diffusion of Pd along the coincidence interface between Rh(111) and Ti-terminated TiN(111) (16:13 coincidence cell, rotation angle 13.9°, TiN strained by -0.4% and -0.4%) was studied in RPBE (remark: the same calculation in r2SCAN missed its lab check; an idealized interface; metastable, as the host can rebuild around the defect), where its vacancy-mediated migration barrier of substitutional Pd on Rh sites along [-101], as an Pd–vacancy pair equals 1.65 eV and its vacancy-mediated migration barrier of substitutional Pd on Rh sites along [1-21], as an Pd–vacancy pair equals 1.65 eV.